LaIn2Sn (space group P4/mmm) / r2SCAN / incompressibility 56 GPa
monoclinic AlIn2O6Sc (space group Cm) / MACE-MPA-0 (machine-learned potential) / incompressibility 120 GPa
rhombohedral AlInSb2 (space group R3m) / LDA / incompressibility 52 GPa
cubic H6LiNaSi (space group F-43m) / PBEsol+D3(BJ) / incompressibility 37 GPa